First-principles data

| Formula | Symmetry | Theory | Modulus of elasticity in shear [GPa] | Young's modulus [GPa] |
|---|---|---|---|---|
| HgPb4 | R-3m, #166 | r²SCAN+rVV10 | 6 | 17 |